Calculated properties

## AsN$_{2}$F$_{5}$ (Immm)
HSE06+D3(BJ) results
lowest optical phonon frequency at Γ (imaginary shown as negative): -109.6 cm-1

## In$_{2}$AuPd (Fm$\bar{3}$m), keeping the PdNiIn$_{2}$ lattice
DFT-PBEsol results
lowest optical phonon frequency at Γ (imaginary shown as negative): 115.8 cm-1

## InAlO3 (R3m), +1% uniaxial strain along [11-20]
DFT-r2SCAN results
lowest optical phonon frequency at Γ (imaginary shown as negative): 187.9 cm-1
κ$_{l}$,avg (300 K): 28.37 W/m-K
basal-plane (⊥ c) lattice thermal conductivity at T = 300 K: 30.13 W/m-K
c-axis κ$_{lat}$ at 300 K: 24.85 W/m-K
direction-averaged lattice contribution to the thermal conductivity at 300 K with every element isotopically pure: 28.42 W/m-K

## β-Sn (I4$_{1}$/amd), -3.6% uniaxial deformation along [100], cell otherwise fixed
DFT-PBEsol results
lowest optical phonon frequency at Γ (imaginary shown as negative): 44.61 cm-1
e-ph coupling constant: 0.732
electron MFP at 300 K: 10.28 nm
observed: unstrained Sn (I41/amd): electron–phonon coupling constant = 0.6 (by McMillan's formula)

## L12 Ir$_{3}$V, +3% uniaxial deformation along [001], cell otherwise fixed
DFT-PBEsol results
lowest optical phonon frequency at Γ (imaginary shown as negative): 85.87 cm-1

## SnGaPd (F$\bar{4}$3m), keeping the PdAlSn lattice
PET-OMAD-S (machine-learned potential) results
lowest optical phonon frequency at Γ (imaginary shown as negative): 139.0 cm-1

## Bi$_{3}$AlGa$_{3}$N (Pmm2)
DFT-r2SCAN results
lowest optical phonon frequency at Γ (imaginary shown as negative): -63.77 cm-1

## TaVCSe$_{2}$ (P3m1)
r²SCAN+D3(BJ) results
lowest optical phonon frequency at Γ (imaginary shown as negative): 107.7 cm-1

## Cd3ZnO4 (P-43m), +1% biaxial strain in the (110) plane
DFT-r2SCAN results
lowest optical phonon frequency at Γ (imaginary shown as negative): 75.11 cm-1

## MoYRa$_{2}$O$_{6}$ (Fm$\bar{3}$m), +1.5% biaxial strain in (001), no Poisson relaxation
DFT-PBEsol results
lowest optical phonon frequency at Γ (imaginary shown as negative): 78.52 cm-1

## Mg3AsCl3 (Pm-3m)
DFT-r2SCAN results
lowest optical phonon frequency at Γ (imaginary shown as negative): 93.00 cm-1

## D022 VPt3 (I4/mmm), +3% biaxial strain in the (100) plane
MEAM (force field) results
lowest optical phonon frequency at Γ (imaginary shown as negative): 119.5 cm-1

## SrCaTe2 (R-3m)
DFT-PBEsol results
lowest optical phonon frequency at Γ (imaginary shown as negative): 87.50 cm-1
κ$_{l}$,avg (300 K): 6.207 W/m-K
basal-plane (⊥ c) lattice thermal conductivity at T = 300 K: 6.097 W/m-K
c-axis κ$_{lat}$ at 300 K: 6.428 W/m-K
direction-averaged lattice contribution to the thermal conductivity at 300 K with every element isotopically pure: 6.396 W/m-K

## SnPd$_{2}$Li (Fm$\bar{3}$m)
DFT-PBEsol results
lowest optical phonon frequency at Γ (imaginary shown as negative): 119.6 cm-1

## GaInS$_{2}$ (P2$_{1}$/m), under biaxial strain of +0.8% in the (010) plane
DFT-HSE06 results
lowest optical phonon frequency at Γ (imaginary shown as negative): 36.72 cm-1

## TlYSSe (P$\bar{6}$m2), uniaxially strained by -2.4% along [0001]
DFT-HSE06 results
lowest optical phonon frequency at Γ (imaginary shown as negative): 34.59 cm-1

## dolomite-type BaB$_{2}$SnO$_{6}$
DFT-r2SCAN results
lowest optical phonon frequency at Γ (imaginary shown as negative): 94.35 cm-1

## MoLi$_{3}$O$_{3}$F$_{3}$ (R3), at a pressure of 3 GPa
DFT-r2SCAN results
lowest optical phonon frequency at Γ (imaginary shown as negative): 175.2 cm-1
average electronic part of the relative permittivity: 2.908
n$_{avg}$ (long-wavelength limit, mean over directions): 1.705
birefringence (n$_{e}$ − n$_{o}$): -0.140

## Ag$_{4}$NaBr$_{5}$ (I4/mmm)
MACE-MPA-0 (machine-learned potential) results
lowest optical phonon frequency at Γ (imaginary shown as negative): 20.42 cm-1

## 2H-WSe$_{2}$
rev-vdW-DF2 results
lowest optical phonon frequency at Γ (imaginary shown as negative): 22.26 cm-1

## Ti$_{2}$HfSiC$_{4}$ (P3m1)
DFT-PBEsol results
lowest optical phonon frequency at Γ (imaginary shown as negative): 73.59 cm-1

## GaCu$_{2}$Si (P4/mmm)
DFT-PBEsol results
lowest optical phonon frequency at Γ (imaginary shown as negative): 27.01 cm-1

## SnAg$_{4}$Mg (F$\bar{4}$3m)
MACE-MPA-0 (machine-learned potential) results
lowest optical phonon frequency at Γ (imaginary shown as negative): -38.88 cm-1

## NbScPb$_{2}$O$_{6}$ (R$\bar{3}$)
DFT-r2SCAN results
lowest optical phonon frequency at Γ (imaginary shown as negative): -78.15 cm-1